At the PET-OMat-S (machine-learned potential) level, the (0 0 1) surface plane of Mo3Ge2Si4 (C2/m, No. 12) (thickness t = 6.2 Å) shows a surface energy of 1.69 J/m².

According to PET-OMat-S (machine-learned potential), the (1 1 0) surface plane of chalcopyrite GaCuS2 (thickness t = 7.6 Å) has a surface energy of 0.42 J/m².

At the PBE level, the (11-20) surface plane of ScInAlN3 (scandium indium aluminum nitride) (P3m1, No. 156) (thickness t = 7.8 Å) (remark: doubtful: it includes the strain energy of another functional's geometry) shows a surface energy of 2.12 J/m².

According to PBEsol, the (0 0 1) surface plane of TiNbN2 (titanium niobium nitride) (I41/amd, No. 141) (thickness t = 8.6 Å) has a surface energy of 1.47 J/m².

According to MEAM (force field), the (0 0 1) surface plane of fcc Pd (thickness t = 5.8 Å) has a surface energy of 1.74 J/m². In experiments on Pd (fcc, Fm-3m), the mean surface energy is 2.1 J/m².

At the SevenNet-l3i5 (machine-learned potential) level, the (110) surface of HgTe (F-43m) (11.6 Å film) shows a surface energy of 0.09 J/m².

At the MACE-MPA-0 (machine-learned potential) level, the (0 1 0) surface plane of MnP-type PtGe (Pnma, No. 62) (thickness t = 3.7 Å) shows a surface energy of 0.69 J/m².

At the PBE level, the (1 1 0) surface plane of intermetallic RhPd (P4/mmm, No. 123) (thickness t = 5.8 Å) (remark: doubtful: it includes the strain energy of another functional's geometry) shows a surface energy of 1.97 J/m².

According to WC, the (11-20) surface plane of In2PSb (P3m1, No. 156) (thickness t = 6.7 Å) (remark: doubtful: it includes the strain energy of another functional's geometry) has a surface energy of 0.46 J/m².

At the PET-OMat-S (machine-learned potential) level, the (0 1 0) surface plane of monoclinic HfO2 (thickness t = 10.3 Å) shows a surface energy of 2.44 J/m².

At the PET-OMAD-S (machine-learned potential) level, the (001) surface of MoAlB MAB phase (Cmcm) (4.6 Å film) shows a surface energy of 2.83 J/m².

At the PBEsol level, the (1 0 0) surface plane of GaB2N3 (Imm2, No. 44) (thickness t = 4.1 Å) shows a surface energy of 2.14 J/m².

According to SevenNet-0 (machine-learned potential), the (10-11) surface plane of epsilon-TaN (P-62m, No. 189) (thickness t = 7.3 Å) has a surface energy of 1.48 J/m².

According to LAK, the (010) surface of Ga2AlAs2Sb (Imm2) (8.3 Å film) (remark: doubtful: it includes the strain energy of another functional's geometry) has a surface energy of 0.65 J/m².

At the PET-OMAD-S (machine-learned potential) level, the (10-10) surface plane of intermetallic HfZr (R-3m, No. 166) (thickness t = 6.3 Å) shows a surface energy of 1.71 J/m².

According to PBEsol, the (0 0 1) surface plane of galena (PbS) (thickness t = 11.8 Å) has a surface energy of 0.23 J/m².

According to PW91, the (1 0 0) surface plane of Ta2O5 (tantalum oxide) (Cmmm, No. 65) (thickness t = 7.7 Å) (remark: doubtful: it includes the strain energy of another functional's geometry) has a surface energy of 0.66 J/m².

According to r²SCAN, the (1 1 1) surface plane of intermetallic NaTh3 (Pm-3m, No. 221) (thickness t = 14.3 Å) has a surface energy of 0.84 J/m².

According to LDA, the (0 1 0) surface plane of AlGaAs2 (aluminum gallium arsenide) (Cm, No. 8) (thickness t = 17.9 Å) has a surface energy of 0.77 J/m².

According to PBE, the (11-20) surface plane of EuAl2Si2 (europium aluminum silicide) (P-3m1, No. 164) (thickness t = 4.2 Å) has a surface energy of 0.92 J/m².

At the r²SCAN level, the (11-20) surface of PbSnSe2 (R-3m) (8.7 Å film) (remark: doubtful: it includes the strain energy of another functional's geometry) shows a surface energy of 0.24 J/m².

At the PET-OMAD-S (machine-learned potential) level, the (001) surface of CrB-type CaSi (Cmcm) (7.7 Å film) shows a surface energy of 0.90 J/m².

At the PBE level, the (0 0 1) surface plane of alpha-cristobalite SiO2 (thickness t = 8.7 Å) (remark: doubtful: it includes the strain energy of another functional's geometry) shows a surface energy of 1.96 J/m². In experiments on SiO2 (amorphous), the mean surface energy is 0.259 J/m² (296 K, surface in air, HF solution calorimetry).

According to PET-OMat-S (machine-learned potential), the (11-20) surface plane of NiCoO2 (nickel cobalt oxide) (R-3m, No. 166) (thickness t = 7.0 Å) has a surface energy of 0.91 J/m².

According to MACE-MPA-0 (machine-learned potential), the (110) surface of beta-ZrSi (Cmcm) (14.0 Å film) has a surface energy of 2.19 J/m².

At the PBE+D3(BJ) level, the (11-20) surface plane of Al2CTe (R3m, No. 160) (thickness t = 5.4 Å) (remark: doubtful: it includes the strain energy of another functional's geometry) shows a surface energy of 0.94 J/m².

At the r²SCAN level, the (1 0 0) surface plane of MgNi2P (magnesium nickel phosphide) (Pnma, No. 62) (thickness t = 6.4 Å) (remark: doubtful: it includes the strain energy of another functional's geometry) shows a surface energy of 1.52 J/m².

At the SevenNet-l3i5 (machine-learned potential) level, the (0 0 1) surface plane of B27 TiSi (thickness t = 10.0 Å) shows a surface energy of 2.36 J/m².

According to revPBE, the (111) surface of VPt3 (Pm-3m) (8.9 Å film) (remark: doubtful: it includes the strain energy of another functional's geometry) has a surface energy of 1.46 J/m².

According to PET-OMat-S (machine-learned potential), the (1 1 0) surface plane of chalcopyrite SnZnP2 (thickness t = 5.9 Å) has a surface energy of 0.71 J/m².

According to r²SCAN, the (1 1 0) surface plane of CsCl-type TiRu (thickness t = 4.3 Å) has a surface energy of 2.62 J/m².

According to r²SCAN, the (0 0 1) surface plane of cubic RbBH4 (F-43m, No. 216) (thickness t = 7.0 Å) (remark: doubtful: it includes the strain energy of another functional's geometry) has a surface energy of 0.12 J/m².